Computed values

When C at the Mo/TaN coincidence phase boundary, (110) plane of Mo against the N-terminated (0001) plane of WC-type TaN (solute coverage 1 atom per 1.05 nm², 15:14 coincidence cell, 0.4° rotation, TaN strained 1.4% and -0.7%) is calculated with r²SCAN (remark: not checked against measurements; an idealized interface, with no sites tried inside the TaN; the fracture surfaces are metastable), the E_seg^FS, interstitial solute from bulk Mo to the TaN fracture surface (negative = bound) is -0.41 eV.

We ran r²SCAN on O at the Σ5 (210)[001] symmetric tilt grain boundary in bcc Mo (one solute atom per 0.89 nm²) (remark: not checked against measurements) and found that its free-surface segregation energy from an interstitial site in bulk Mo (negative if bound), solute left where the cleavage finds it is -4.16 eV.